Compound, Space group, System, Functional, Remark, Surface energy [J/m2]
(110) Pt4IrSc5 surface, P4/mmm, slab thickness = 9.3 Å, PET-OMat-S (machine-learned potential), -, 1.16
(110) ZnPt2Si2 surface, C2/m, slab thickness = 4.1 Å, PET-OMat-S (machine-learned potential), -, 1.21
(110) SnZnRhIr surface, F-43m, slab thickness = 6.6 Å, r²SCAN+SOC, doubtful: it includes the strain energy of another functional's geometry, 1.34
MgZr, P4/nmm, "(001) surface, 9.5 Å film", EAM (force field), -, 0.50
(10-10) Rb2FrBr3 surface, P-3m1, slab thickness = 17.1 Å, r²SCAN+SOC, doubtful: it includes the strain energy of another functional's geometry, 0.30
(100) AgMg2BaSi surface, I4mm, slab thickness = 4.5 Å, r2SCAN meta-GGA, -, 0.77
Ta2MoPd, P4/mmm, "(110) surface, 9.1 Å film", r2SCAN meta-GGA, -, 2.32
TaPd, P4/nmm, "(100) surface, 4.9 Å film", MS1, doubtful: it includes the strain energy of another functional's geometry, 2.60
(110) AlWTi2 surface, P4/mmm, slab thickness = 6.8 Å, DFT (PBEsol), -, 2.45
(100) RuLaGe3 surface, I4mm, slab thickness = 8.8 Å, r2SCAN meta-GGA, -, 1.16
(11-20) GaAu surface, P63/mmc, slab thickness = 9.6 Å, r²SCAN+SOC, doubtful: it includes the strain energy of another functional's geometry, 0.92
(010) ZnCd2Mg2S5 surface, Cm, slab thickness = 8.0 Å, HSE06 hybrid DFT, -, 0.48
(001) CdK2GeSe4 surface, I-42m, slab thickness = 13.6 Å, HSE06 hybrid DFT, -, 0.67
(11-20) SnSc4C2Se surface, P-6m2, slab thickness = 3.4 Å, r2SCAN meta-GGA, -, 1.18
NbWMo3, I4mm, "(100) surface, 9.5 Å film", PET-MAD-S 1.6 (machine-learned potential), -, 3.39
(11-20) Sr2AsI surface, R-3m, slab thickness = 18.2 Å, DFT-LDA, doubtful: it includes the strain energy of another functional's geometry, 0.70